Computed values

SF6 on Si0.5Ge0.5(100) where every dimer has OH on its Si atom and H on its Ge atom, these alternating sides along the row, adsorbed as the whole molecule, 0.82 per square nanometre by rev-vdW-DF2//r2SCAN+rVV10 (remark: not checked against measurements; one random arrangement of the alloy; at best metastable, as a reacted form is lower in r2SCAN+rVV10) => binding energy to the surface (negative if bound) -0.20 eV
GeH4 on bare beta-Si3N4(0001), coverage 0.67 per nm², reacted: split into GeH3 (on N and Si) and H (on Si), 1 Ge-H bond opened by r2SCAN+rVV10 (remark: not checked against measurements; the surface is metastable, as it has a lower form; other products may be lower) => reactive chemisorption energy, gas-phase reference (negative = exothermic) -3.44 eV
wurtzite GaN (P6_3mc), Mo_i center, charge +2, spin 1, about Cs symmetry, nucleus: Ga with 4 N at 1.91 to 1.99 Å, 3.87 Å from the atom with the most spin, mean of 2 alike by DD-PBE0 on HSE06 geometries (remark: the isotropic part lacks core polarization) => Fermi contact term for ⁶⁹Ga 6.74 MHz, b(⁶⁹Ga) (axial hf term, A∥ = a + 2b) 0.57 MHz
amorphous InGaZnO4 (cooled at 3 K/ps), O atom (bonded to 1 In and 2 Ga; 2.89 Å from the defect) at an O vacancy holding one H (charge -1; as H on metal; the missing O was bonded to 1 In, 1 Ga and 1 Zn; nearest metals Zn at 1.7 Å, In at 2.0 Å, Ga at 2.6 Å, Ga at 3.4 Å and Ga at 3.6 Å) by r²SCAN (remark: not checked against measurements; a learned potential made the glass; metals trap two of the electrons, and in HSE06 such forms are almost never as stable as charge +1; without the cell's charged background, about 0.2 eV higher per unit of positive charge; with the core hole its sign may differ) => initial-state contribution to the O 1s binding energy shift from the average over O atoms in the defect-free film 0.27 eV, initial-state O 1s core-level shift (CLS) from the same atom's binding energy in the pristine structure -0.23 eV
Si2N2O (Cmc2_1), C_N–P_Si, charge +1, spin 1/2, about C1 symmetry, nucleus: Si with 1 O at 1.62 Å, 2 N at 1.71 to 1.72 Å and 1 C at 1.83 Å, 1.83 Å from the atom with the most spin, mean of 2 alike by HSE (remark: the isotropic part lacks core polarization) => smallest-magnitude principal value of the ²⁹Si hyperfine tensor 32.2 MHz, intermediate-magnitude principal value of the ²⁹Si hyperfine tensor 33.2 MHz, ²⁹Si principal hyperfine coupling constant of largest magnitude 35.4 MHz
amorphous In-Zn mixed oxide with a molar In-to-Zn ratio of 5:1, In atom (bonded to 6 O; 3.87 Å from the defect) at an O vacancy (charge +2; the missing O was bonded to 3 In; nearest metals In at 1.9 Å, In at 2.0 Å, In at 2.2 Å, In at 3.7 Å and In at 3.9 Å) by LAK on r2SCAN geometries (remark: such values missed their lab check, which had only other elements; a learned potential made the glass) => quadrupole coupling constant C_Q of ¹¹⁵In -256 MHz
gas-phase dissociative ionization e⁻ + NiCl2(tmeda) → NiCl2⁺ + tmeda + 2 e⁻, tmeda: tetramethylethylenediamine by r2SCAN-D4//ωB97X-D3(BJ) (remark: not checked against measurements; a ground state's spin is unsure) => thermochemical threshold at 0 K 13.66 eV
N on O's site near the interface of SiO2 on the polar faces of 4H-SiC, 0.9 Å into the amorphous SiO2 from interface 1, the Si face, (0001), of 4H-SiC against SiO2, at a site bonded to 2 Si by HISS (remark: one site in one model; its rebonding leaves an atom further out short of a bond; the same calculation in HSE06 missed its lab check) => defect effective U parameter centered on charge state 0 1.33 eV
rutile SnO2 (P4_2/mnm), F_O–Ga_Sn, most favourable atomic arrangement for each defect charge by DD-r2SCAN (remark: the supercell may bias an open shell's anisotropy; not checked against measurements) => sensitivity of the defect formation energy to biaxial tensile strain in the (001) plane, charge state +1, electron chemical potential at the VBM 43 meV/%, ∂E_form/∂ε for [100] uniaxial loading with free lateral relaxation, tensile strain positive, charge +1, Fermi energy at the VBM 8 meV/%
gaseous Hf(NMe2)3(OAc)⁺, doublet, cation of: (acetato)tris(dimethylamido)hafnium by ωB97X-D3(BJ) => length of the shortest bond between central Hf and ligand N 1.990 Å, longest Hf–N distance from the central atom to a ligand 2.260 Å, length of the shortest bond between central Hf and ligand O 2.184 Å, longest Hf–O distance from the central atom to a ligand 2.190 Å, smallest N–Hf–N valence angle 95 deg, largest N–Hf–N bond angle 116 deg
diamond (C), Rh_C center, charge 0, spin 1/2, about C3v symmetry, nucleus: C with 4 C at 1.52 to 1.55 Å, 5.44 Å from the atom with the most spin, mean of 3 alike by r2SCAN on HSE06 geometries (remark: in a test radical the isotropic part was over 25% off the all-electron value) => carbon-13 contact hyperfine coupling 12.8 MHz, dipolar part of the ¹³C hyperfine interaction, (A∥ − A_iso)/2 1.18 MHz
(101)-oriented alpha-cristobalite SiO2 with a silanol number of 4.9 OH/nm2 (all single silanols), reaction Ga-O-H* + GaMe3 → Ga-O-GaMe2* + CH4 (next cycle's ligand exchange; following O-H* + GaMe3 → O-GaMe2* + CH4 and then O-GaMe2* + H2O → O-GaMe(OH)* + CH4 and then O-GaMe(OH)* + H2O → O-Ga(OH)2* + CH4; the grafted Ga is bonded to one O and one OH of the surface), simulation cell of area 1.63 nm² by r2SCAN+rVV10 (remark: the starting surface has a lower form; charges from the smooth valence density) => net Bader charge of the reacting O at the TS -1.27 e, net Bader charge of the reacting H at the TS 0.47 e, net Bader charge of the reacting Ga at the TS 1.37 e, net Bader charge of the reacting C at the TS -0.46 e
2H-AlN, Hf_Al–Y_Al, charge 0, spin 1/2, about C1 symmetry, nucleus: Al with 4 N at 1.88 to 1.89 Å, 5.31 Å from the atom with the most spin by HSE => ²⁷Al quadrupolar coupling constant 1.75 MHz, asymmetry parameter η 0.55, site spin magnetisation (Voronoi-cell integration) 0.006 electrons, s-orbital spin population in the atom's PAW sphere 0.002 electrons, p-orbital spin population in the atom's PAW sphere 0.002 electrons
Ge(100)-(2×1), with one Br on each dimer atom, etch step (*Ge)2GeBr2 + HBr(g) → (*Ge)GeBr3 + *GeH (HBr breaking the Ge-Ge back bond; once the site has reacted with 1 HBr), 1.28 nm² cell by r2SCAN+rVV10 (remark: includes the strain of a crowded layer) => barrier ZPE correction (referenced to the adsorbed initial state) -0.05 eV, change in zero-point energy from the separated reactants to the transition state -0.03 eV, zero-point energy correction to the adsorption energy prior to reaction 0.02 eV, zero-point vibrational energy (ZPVE) contribution to the reaction energy from isolated reactants to product 0.06 eV
amorphous phase of In-Ga-Zn-O with 4:1:1 cation stoichiometry, O atom (neighbours Zn at 1.94 Å (which has 3 O), In at 2.14 Å (6 O), In at 2.14 Å (6 O); 2.99 Å from the defect) at an O vacancy with one H 2.9 Å away (charge -1; as H on metal; the missing O was bonded to 3 In and 1 Zn; the metals nearest to the vacant site are In at 1.9 Å, In at 2.1 Å, Zn at 2.2 Å, In at 2.2 Å and In at 3.6 Å) by HSE06 on r2SCAN geometries (remark: such values missed their lab check; a learned potential made the glass; it may ionize in a larger cell; metals trap two of the electrons, and in HSE06 such forms are almost never as stable as charge +1) => ¹⁷O quadrupole coupling constant (C_Q) 3.26 MHz, electric field gradient asymmetry parameter 0.72
beta-Ga2O3 (C2/m), C on O's site next to Fe on Ga's site, charge +3, spin 2, on the Ga site with 6 O at a mean 2.00 Å and the O site with 3 Ga at a mean 1.87 Å, about Cs symmetry, nucleus: Ga with 4 O at 1.79 to 1.92 Å, 2.8 Å from the atom with the most spin, mean of 2 alike by DD-PBE0 on HSE06 geometries (remark: the isotropic part lacks core polarization) => Fermi contact term for ⁶⁹Ga 1.32 MHz, b(⁶⁹Ga) (axial hf term, A∥ = a + 2b) 0.73 MHz